Calculated properties

With optB88-vdW, we obtain for triclinic PtTeSe2S2 (P1) (remark: doubtful: it includes the strain energy of another functional's geometry) an excess enthalpy over a mechanical mixture of C2/m PtTeSe4 and C2/m PtTeS4 of -0.400 meV/atom. With DFT (r2SCAN), we obtain for the (001) face of orthorhombic Hf6MnZn5 (Immm) (6.8 Å thick film) a vacuum work function of 4.47 eV.